## IrNb$_{7}$ in I4/mmm, #139
PBEsol results
remark: without LO-TO splitting
highest Γ-point phonon frequency: 248 1/cm

## F$_{6}$IrK in R$\bar{3}$m, #166
r2SCAN results
remark: without LO-TO splitting
highest Γ-point phonon frequency: 665 1/cm

## AlCo$_{2}$Si$_{2}$ in P$\bar{3}$m1, #164, ε$_{biax}$ = +2% in the (0001) plane
HSE06 results
remark: without LO-TO splitting
highest Γ-point phonon frequency: 449 1/cm

## HRhTe$_{2}$ in Pmn2$_{1}$, #31
rVV10 results
remark: without LO-TO splitting
highest Γ-point phonon frequency: 1876 1/cm

## Cd$_{3}$Hg$_{2}$S$_{4}$Se in R3m, #160
r2SCAN results
remark: without LO-TO splitting
highest Γ-point phonon frequency: 290 1/cm

## InKO$_{2}$ in P6$_{3}$/mmc, #194
PBE0 results
remark: without LO-TO splitting
highest Γ-point phonon frequency: 523 1/cm

## IrMnTaTi in F$\bar{4}$3m, #216
r2SCAN results
remark: without LO-TO splitting
highest Γ-point phonon frequency: 249 1/cm

## PtSrZn in P6$_{3}$/mmc, #194, lattice fixed to that of BaPtZn
HSE12 results
remark: without LO-TO splitting
highest Γ-point phonon frequency: 164 1/cm

## Sn2GeSSe5 in P3m1
LDA results
remark: without LO-TO splitting
highest Γ-point phonon frequency: 311 1/cm

## AgPd$_{2}$V in P4/mmm, #123
optPBE-vdW results
remark: without LO-TO splitting
highest Γ-point phonon frequency: 258 1/cm

## Au2CdSiSe2Te2 in Fmm2
PBEsol results
remark: without LO-TO splitting
highest Γ-point phonon frequency: 349 1/cm

## BSiPN4 in R3, +1.5% biaxial strain in the (10-10) plane
r2SCAN+D4 results
remark: without LO-TO splitting
highest Γ-point phonon frequency: 1346 1/cm